Calculated properties

According to r²SCAN, Sc2TiSnO7 (Cm) (remark: doubtful) has an electron band mass of 2.11 mₑ. At the HSE06 level, ordered Cd₀.₈Zn₀.₂Se₀.₂Te₀.₈ (I-4m2) (-1.5% biaxial strain parallel to (001)) (remark: without LO-TO splitting) shows an ω_max(Γ) of 189 cm⁻¹.